Au2BaO4 [I41/a], gap: HSE06, wavelength: 2000, pitch: 900, height: 1000 / Meep, on r2SCAN with the gap of HSE06 / metalens zone efficiency at 2000 nm: 45 %